Task: estimate the DFT (r2SCAN) result for NaBaB₉O₁₅ (R3c, #161).
Answer: electron effective mass 0.64 m_e